First-principles data

Compound & System & Functional & Remark & Result \\
\hline
Si(111) surface with each topmost Si atom bonded to one H atom & etch step (*Si)3Si• + SF4(g) → (*Si)3SiF + SF3(g) (the dangling bond taking F from SF4), 1.15 nm² surface cell & HSE06-D3(BJ)//r2SCAN+rVV10 with a ωB97M-V cluster correction & not checked against measurements; its electronic state is in doubt & energy change on forming the adsorbed products from the separated reactants -1.95 eV \\
dissociation of adsorbed CO2 into adsorbed CO and O on Mo(110) & - & RPBE//rev-vdW-DF2 & not checked against measurements & reaction energy relative to isolated adsorbed species, without coadsorbate interactions -1.58 eV \\
reaction Mo(N(CH3)2)4(NH)* → Mo(HN(CH3)2)(N(CH3)2)3N* on Mo/N-terminated β-Mo2N(001) & - & rev-vdW-DF2 & this method puts whole depositions too far uphill & reaction energy relative to isolated adsorbed species, without coadsorbate interactions 0.54 eV \\
bond scission step Si(CH3)2(OC(CF3)(CHC(CF3)(O)))(ad) → Si(CH3)(OC(CF3)(CHC(CF3)(O)))(ad) + CH3(ad) at the (0001) face of Ru & - & RPBE//rev-vdW-DF2 & not checked against measurements & reaction energy relative to isolated adsorbed species, without coadsorbate interactions -0.35 eV \\
the reaction CH2CHC* → CHCHC* + H* on N-terminated ε-TaN(10-11) & - & RPBE//rev-vdW-DF2 & not checked against measurements & reaction energy relative to isolated adsorbed species, without coadsorbate interactions -0.16 eV \\
amorphous HfO2 film surface with an areal OH density of 6.7/nm² & reaction O-H* + HfCl4 → O-HfCl3* + HCl at a full inhibitor layer of butylphosphonic acid (bound by BuPO3H2 + OH* → PC4H10O3* + H2O; 3.3 per nm²), less one molecule per cell,, 1.19 nm² supercell & r2SCAN+rVV10 & not checked against measurements; one patch of a glass that a learned potential made & reaction energy to the fully separated products, referenced to the separated reactants -1.24 eV \\
AlFI2(a) → AlI2(a) + F(a) on RhAl(110)-Al/Rh & - & rev-vdW-DF2 & this method puts whole depositions too far uphill; a bond is so stretched that an adsorbate may be little more than its pieces; a pose with a barely broken bond is lower & reaction energy relative to isolated adsorbed species, without coadsorbate interactions 1.29 eV \\
dissociation of adsorbed TiI3 into TiI2* and I* on Al-terminated Al3Ti(110) & - & RPBE//rev-vdW-DF2 & this method puts whole depositions too far uphill & reaction energy relative to isolated adsorbed species, without coadsorbate interactions 0.01 eV \\
a-SiO2 (F coverage: 4.1 nm⁻²) & reaction F* + BuSH → SBu* + HF (BuSH = butanethiol), 1.45 nm² supercell & r2SCAN+rVV10 & not checked against measurements; one patch of a glass that a learned potential made; the slab has a lower form & ΔE_rxn (separated reactants → adsorbed products) 0.32 eV; reaction energy to the fully separated products, referenced to the separated reactants 0.64 eV; product desorption energy 0.32 eV \\
amorphous Si4O5N2 network & reaction Si-O + NH3 → Si-NH2 + H-O of one molecule with one Si-O bond, one bond chosen for a low TS, 1.65 Å long, coordination 2 O + 2 N at the attacked Si and 2 Si at the leaving O, angle at that O 91° & PBE0-D3(BJ) on r2SCAN+rVV10 geometries & the same calculation in r2SCAN+rVV10 missed its lab check on reaction energies; a learned potential made the glass & energy change on reaction, starting from the free gas and the gas-free glass (negative when favoured) -0.52 eV \\
dissociation of adsorbed CF2 into adsorbed CF and F on W(110) & - & r2SCAN+rVV10//rev-vdW-DF2 & not checked against measurements & reaction energy relative to isolated adsorbed species, without coadsorbate interactions -2.58 eV \\
dissociation of adsorbed CH3N(CH)CH2 into adsorbed CH3N(CH)CH and H on Ir(111) & - & r2SCAN+rVV10//rev-vdW-DF2 & not checked against measurements & reaction energy relative to isolated adsorbed species, without coadsorbate interactions -0.19 eV \\
the reaction AlCl* → Al* + Cl* on Al/Ir-terminated IrAl(110) & - & r2SCAN+rVV10//rev-vdW-DF2 & this method puts whole depositions too far uphill & reaction energy relative to isolated adsorbed species, without coadsorbate interactions 1.14 eV \\
CHCHCH* → CHCHC* + H* on the Si-terminated C54-TiSi2(111) surface & - & RPBE//rev-vdW-DF2 & not checked against measurements & reaction energy relative to isolated adsorbed species, without coadsorbate interactions 0.59 eV \\
dissociation of adsorbed PF3 into PF2* and F* on Si-terminated CoSi2(111) & - & rev-vdW-DF2 & not checked against measurements & reaction energy relative to isolated adsorbed species, without coadsorbate interactions 0.07 eV \\
scission of chemisorbed SiHF2 into adsorbed SiHF and adsorbed F on CsCl-type RuSi(110) with Ru/Si termination & - & r2SCAN+rVV10//rev-vdW-DF2 & not checked against measurements & reaction energy relative to isolated adsorbed species, without coadsorbate interactions 1.16 eV \\